Calculated properties

baddeleyite (zirconium dioxide), Al-Cl pair (AlZr–ClO), charge -1, spin 1/2, on the O site with 3 Zr at a mean 2.09 Å, about C1 symmetry, nucleus: Zr with 7 O at 2.05 to 2.30 Å, 3.29 Å from the atom with the most spin | DD-PBE0 on HSE06 geometries (remark: not checked against measurements) | quadrupole coupling eQVzz/h of ⁹¹Zr: -21.9 MHz